First-principles data

CaPt₂GeSi (No. 129) | r²SCAN (remark: elastically unstable) | elastic constant (C11): 174 GPa | elastic constant (C12): 68.4 GPa | elastic constant (C13): 117 GPa | elastic constant (C33): 200 GPa | elastic constant (C44): 47.0 GPa | elastic constant (C66): -16.0 GPa
BaPd3Si (Imma) | r²SCAN | elastic constant (C44): 31.6 GPa | elastic constant (C55): 49.0 GPa | elastic constant (C66): 21.8 GPa
Zn4OF6 (P63mc) | r²SCAN | elastic constant (C11): 182 GPa | elastic constant (C12): 122 GPa | elastic constant (C13): 93.7 GPa | elastic constant (C33): 204 GPa | elastic constant (C44): 30.9 GPa
BaZnIn2Sn (Imm2) | r²SCAN | elastic constant (C44): 27.7 GPa | elastic constant (C55): 25.0 GPa | elastic constant (C66): 27.5 GPa
Y₂NiPtSi₄ (No. 38) | r²SCAN | elastic constant (C44): 74.1 GPa | elastic constant (C55): 76.2 GPa | elastic constant (C66): 65.9 GPa
KF·2H2O (Pmc21) | r2SCAN+rVV10 | elastic constant (C11): 39.0 GPa | elastic constant (C12): 22.1 GPa | elastic constant (C13): 18.4 GPa | elastic constant (C22): 33.5 GPa | elastic constant (C23): 23.4 GPa | elastic constant (C33): 36.0 GPa
Mn6Si5 (Ibam) | r²SCAN | elastic constant (C11): 298 GPa | elastic constant (C12): 130 GPa | elastic constant (C13): 59.9 GPa | elastic constant (C22): 299 GPa | elastic constant (C23): 55.1 GPa | elastic constant (C33): 327 GPa
K₂MnCr₂S₆ (No. 12) | r²SCAN | elastic constant (C44): 20.3 GPa | elastic constant (C55): 20.3 GPa | elastic constant (C66): 42.9 GPa | elastic constant (C15): -10.2 GPa | elastic constant (C25): 9.3 GPa | elastic constant (C35): -0.7 GPa